DFT results

orthorhombic NbCoAs [Pnma, no. 62], (010) slab, film 7.4 angstroms in thickness by PBEsol => vacuum work function 4.41 eV
orthorhombic ordered GeSe₀.₅Te₀.₅ [Pmc2₁, no. 26], 2D sheet, 1-layer slab by HSE12 => calculated energy band gap 1.43 eV